Simulation summary

GGA-PBEsol predicts that CaLaMn4As4 in P4/mmm has a transverse speed of sound in a polycrystal of 2.507 km/s and an elastic Debye temperature of 323.0 K.

PET-OMat-S (machine-learned potential) gives trigonal Cr$_{2}$MoVN$_{4}$ in P3m1 (P3m1-type order, 4% pairs of dissimilar atoms) a transverse speed of sound in a polycrystal of 5.423 km/s and an elastic Debye temperature of 862.6 K.